First-principles data

Calculations on Cr2O5P (No. 15) with Boltzmann equation in r2SCAN+U yield a relative contribution of phonon coherences to the lattice thermal conductivity at room temperature (BTE, r2SCAN+U) of 6.87 % and a r2SCAN+U average phonon linewidth-to-frequency ratio at room temperature of 1.8 %.

With Boltzmann equation in r2SCAN+U, we obtain for O4WZr (No. 141) a relative contribution of phonon coherences to the lattice thermal conductivity at room temperature (BTE, r2SCAN+U) of 8.00 % and an average phonon linewidth-to-frequency ratio at room temperature from the Boltzmann transport equation with r2SCAN+U of 2.40 %.

With Boltzmann equation in r2SCAN+U, we obtain for CrCuO6Sb (No. 102) a relative contribution of phonon coherences to the lattice thermal conductivity at room temperature (BTE, r2SCAN+U) of 2.92 % and a r2SCAN+U average phonon linewidth-to-frequency ratio at room temperature of 1.3 %.

With Boltzmann equation in r2SCAN+U, we obtain for GeNi2O4 (No. 227) a relative contribution of phonon coherences to the lattice thermal conductivity at room temperature (BTE, r2SCAN+U) of 1.48 % and a r2SCAN+U average phonon linewidth-to-frequency ratio at room temperature of 0.9 %.